First-principles data

formula  case  theory  remark  result
O interstitial in low-density amorphous InGaZnO4 (5.53 g/cm³)  at a site where it rests at charge 0 as a peroxide ion, with O bonded to Zn at 1.89 Å, In at 2.10 Å, and O bonded to Ga at 1.88 Å, Zn at 2.13 Å  HISS  a learned potential made the glass; not checked against measurements, and a related check on crystals missed; a single hole may be bound too weakly; one site in one model; includes a lasting rearrangement of the glass  effective correlation energy U_eff -0.83 eV
(100) HfF4 with one additional HfF4 unit  ligand transfer F* + BCl3 → Cl* + BFCl2, which hands Cl to the added Hf atom (originally bonded to 6 F), surface unit cell of 1.52 nm²  transition-state theory on HSE06-D3(BJ)//r2SCAN+rVV10  r2SCAN+rVV10 missed its lab check on barriers; a higher saddle may lie on the way  log10 of the reaction rate per free site (s⁻¹) from the gas at 1 Torr and 150 °C 3.6; log10 of the reaction rate per free site (s⁻¹) from the gas at 1 Torr and 250 °C 3.0; log10 of the reaction rate per free site (s⁻¹) from the gas at 1 Torr and 350 °C 2.7; log10 k (k in s⁻¹) at 150 °C, starting from the adsorbed state 8.1; log10 k (k in s⁻¹) at 250 °C, starting from the adsorbed state 9.2; log10 k (k in s⁻¹) at 350 °C, starting from the adsorbed state 10.0
α-O2Te  N interstitial defect, at the chemical-potential limit giving the lowest formation energy, Δμ(N) = -1.03 eV (elemental reference)  r2SCAN with HSE06 band edges  a lower state may be missing; not checked against measurements  formation energy in the +3 charge state with the Fermi level at the valence band maximum -0.28 eV; formation energy in the +2 charge state with the Fermi level at the valence band maximum 1.55 eV; formation energy in the +1 charge state with the Fermi level at the valence band maximum 3.18 eV; formation energy in the 0 charge state with the Fermi level at the valence band maximum 4.80 eV; formation energy in the -2 charge state with the Fermi level at the valence band maximum 10.12 eV; formation energy in the -3 charge state with the Fermi level at the valence band maximum 11.66 eV
reaction Ru(cymene)* + O* → Ru(cyclo[C(C(CH3)2)CHCHC(CH3)CHCH])* + OH* on Ru(10-11)  cymene: p-cymene  harmonic transition-state theory on rev-vdW-DF2  this method missed its lab check on barriers; the barrier may be too low, as DFT didn't follow the whole path  log10 k_fwd (s⁻¹ per site, unit coverages) at 200 °C -1.2; log10 k_fwd (s⁻¹ per site, unit coverages) at 300 °C 1.3; log10 k_fwd (s⁻¹ per site, unit coverages) at 400 °C 3.1; log10(k_rev/s⁻¹) at 300 °C, per site at unit coverages 0.2